Calculated properties

sarcopside Fe3(PO4)2 (space group P21/c) | r2SCAN+U | bulk modulus B: 98 GPa